Computed values

Task: estimate the DFT (r2SCAN) result for Al0.67Sc0.33N in the flat-layer P6_3/mmc-type hexagonal structure (planarity imposed), 16.7% of cation sites occupied by Y (-2% biaxial strain relative to the wurtzite phase's (0001) plane, one Al24Sc16Y8N48 SQS cell) (remark: the same calculation in HSE06 missed its lab check).
Answer: computed band gap (counting any defect levels) 1.47 eV

Task: estimate the r2SCAN ΔSCF on r2SCAN+rVV10 geometries result for a surface Hf atom (bonded to 5 O, and to N of the adsorbate; 0.9 Å below the adsorbate-free surface's top heavy atom) beside intact adsorbed N2O on clean monoclinic HfO2(001) surface (adsorbate coverage of 0.95 per nm²) (remark: its lab check passed, but had no case like this; the surface is metastable, as it has a lower form; less sure for a transition metal in a compound).
Answer: core-level Hf 4f7/2 binding-energy shift (relative to the substrate's own line) 0.31 eV, initial-state part of the Hf 4f7/2 shift (relative to the substrate's own line) 0.09 eV and final-state (screening) part of the Hf 4f7/2 shift (relative to the substrate's own line) 0.22 eV

Q: What does r2SCAN with HSE06 band edges give for interstitial C in rhombohedral LaAlO3 in R-3c (remark: r2SCAN misplaces the host's 4f levels; a lower state may be missing; a charge may not be stable; the host's gap may be too narrow)?
A: The transition level above valence band (+3/+2) is 2.45 eV, the transition level below conduction band (+3/+2) is 2.86 eV, the transition level above valence band (+2/+1) is 2.95 eV, the transition level below conduction band (+2/+1) is 2.37 eV, the transition level above valence band (+1/0) is 2.96 eV and the transition level below conduction band (+1/0) is 2.36 eV.

Task: estimate the DLPNO-CCSD(T)/CBS//B3LYP-D4 plus ωB97M-V/SMD solvation result for the aqueous cleavage of the Si-O bond of SiF3-OSiH3 (a cluster model of SiO2) by F⁻ (4 further explicit waters, etchant at 1 mol/L, associative path) (remark: this method missed its lab check).
Answer: Gibbs energy barrier at 25 °C (largest rise from the reactants or any minimum reached first) 45.7 kJ/mol and log10 of the Eyring rate per bond in s⁻¹ (25 °C, 1 mol/L of etchant) 4.8

Task: estimate the rev-vdW-DF2 result for SiH2I2 adsorbed on Co/Si-terminated CoSi(100) precovered with 1.9 (EtCp) per nm² (1.56 nm² cell) (remark: it may split as it lands).
Answer: net Bader charge on the adsorbate -0.22 e, work function change on adsorption 0.31 eV and highest harmonic wavenumber of the adsorbate 2181 cm-1

Q: What does DFT (r2SCAN) give for an O atom (bonded to 3 Ga; 2.77 Å from the defect) at an O vacancy holding one H (charge +1; as H on metal; the missing O was bonded to 3 Ga; nearest metals Ga at 1.6 Å, Ga at 1.9 Å, Ga at 2.3 Å, Ga at 3.2 Å and Ga at 3.6 Å) in amorphous Ga-Zn oxide (Ga:Zn = 5:1) (remark: such values missed their lab check; a learned potential made the glass; includes a lasting rearrangement of the glass)?
A: The quadrupole coupling C_Q of ¹⁷O is 6.89 MHz and the field-gradient asymmetry η is 0.28.

Task: estimate the DFT (r2SCAN) result for Al3Ta in I4/mmm, tetragonal (D0₂₂ structure, equibiaxial tension in (001), normal direction relaxed).
Answer: stiffness of the softest long-wavelength acoustic wave (at 12% biaxial strain) 32.6 GPa

Task: estimate the r2SCAN ΔSCF on r2SCAN+rVV10 geometries result for a Cl atom (bonded to 2 La of the surface; accepting an H bond from O) of reacted HCl (split into Cl (on La) and H (on O)) on clean (0001) surface of hexagonal La2O3 (adsorbate coverage of 0.83 per nm²) (remark: not checked against measurements; other products may be lower).
Answer: initial-state part of the Cl 2p3/2 shift (relative to Cl bonded to H in gaseous HCl) -2.30 eV

Task: estimate the PBEsol on r2SCAN geometries result for Cr interstitial in hydrogenated amorphous silicon nitride (a-SiN:H, 20 at.% H) (charge state +3, EF at midgap, averaged over the lowest-energy site of each cell) (remark: not checked against measurements; the glass is a bond-switching model; the glass settled further in some cells; the guest binds to a flaw of the glass in some cells).
Answer: solution energy (against bulk Cr) 4.60 eV and solution energy (against a free Cr atom) -0.14 eV

Task: estimate the DD-r2SCAN result for the (Vac_Ge + C_Ge) complex in α-Ge (most stable geometry for each charge state) (remark: the spin is unsure).
Answer: relaxation volume (charge -1, Fermi level at the valence band top) -30.7 Å³, relaxation volume (charge -1, Fermi level at the conduction band bottom) -38.5 Å³, slope of the formation energy with tensile biaxial strain in the (001) plane (charge -1, Fermi level at the valence band top) 184 meV/%, slope of the formation energy with tensile strain under uniaxial stress along [110] (charge -1, Fermi level at the valence band top, minimum over orientations) 42 meV/% and slope of the formation energy with tensile strain under uniaxial stress along [110] (charge -1, Fermi level at the valence band top, maximum over orientations) 139 meV/%

Task: estimate the r2SCAN with half a core hole result for an O atom (neighbours Ga at 1.88 Å (which has 4 O), Ga at 1.88 Å (5 O), In at 2.07 Å (5 O); 3.93 Å from the defect) at an O vacancy (charge 0; the missing O was bonded to 2 In, 1 Ga and 1 Zn; nearest metals Zn at 1.5 Å, In at 1.9 Å, Ga at 2.1 Å, In at 3.0 Å and Ga at 3.6 Å) in amorphous InGaZnO4 (cooled at 3 K/ps) (1 eV broadening, energy scale calibrated to ZnO's measured peak) (remark: such values missed their lab check; a learned potential made the glass; includes a lasting rearrangement of the glass).
Answer: onset of the O K-edge absorption (where the cross-section reaches 0.25 Mb) 532.28 eV, centroid of the O K-edge absorption (over 528 to 548 eV) 539.07 eV, peak energy of the O K-edge absorption (1st of 2 peaks) 537.4 eV and peak energy of the O K-edge absorption (2nd of 2 peaks) 546.6 eV

Q: What does DFT (r2SCAN) give for a free-standing wire, 0.85 nm across and running along [2-1-10], of IrAl3 in P63/mmc, hexagonal (16-atom Al12Ir4 repeat unit) (remark: this method missed its lab check on elements' work functions; partly reconstructed from the ideal cut)?
A: The work function is 4.03 eV.

Q: What does DFT (PBEsol) give for a lone W adatom on the Ru-alloyed Cu(100) surface, with Ru in 25% of top-layer sites (remark: the same calculation in r2SCAN+rVV10 missed its lab check on metal adatoms; a lower site may have been missed; the added element's arrangement is assumed; one such structure, met by chance)?
A: The adsorption energy from the free atom, once it has entered or rearranged the surface is -8.281 eV.

Q: What does r2SCAN+rVV10 give for the band of the bend of CH bonded to two C and Ru (mixed with the C-C stretch of CH bonded to two C and Ru; the 4th highest in wavenumber of 6 such; 2 modes per cell) at the reacting site after the step RuCp2 → C10H9Ru* + H* (RuCp2 dissociates at a C-H bond of a ring) on pristine Ru(0001) (cell covering 1.0 square nanometres) (remark: such values missed their lab check in r2SCAN+rVV10; the product may have lower forms)?
A: The harmonic wavenumber (intensity-weighted mean) is 1013 cm-1 and the harmonic wavenumber with D in place of H is 777 cm-1.

Q: What does hybrid DFT (HSE06) give for the (Y_Al + Mg_Al) complex in alpha-Al2O3 (charge +2, spin 3/2, about C1 symmetry, nucleus: O with 3 Al at 1.87 to 2.02 Å, 4.75 Å from the atom with the most spin)?
A: The isotropic ¹⁷O hyperfine coupling a is -15.0 MHz, the axial ¹⁷O hyperfine coupling b (A∥ = a + 2b) is -35.7 MHz, the quadrupole coupling eQVzz/h of ¹⁷O is -11.5 MHz, the field-gradient asymmetry η is 0.26, the net spin on the atom (in its Voronoi cell) is 0.669 electrons and the net s spin on the atom (in its PAW sphere) is 0.010 electrons.

Task: estimate the HSE06 on r2SCAN geometries result for an In atom (bonded to 5 O at 2.00 to 2.36 Å) in a-In-Ga-O (cation ratio In:Ga = 1:2) (quenched structure 6, no defects) (remark: such values missed their lab check, which had only other elements; a learned potential made the glass).
Answer: quadrupole coupling C_Q of ¹¹⁵In -319 MHz